Computed values

## Be4Te3S (P-43m)
PET-OMAD-S (machine-learned potential) results
formation energy referenced to the F$\bar{4}$3m phases of BeTe and BeS: 68.64 meV/atom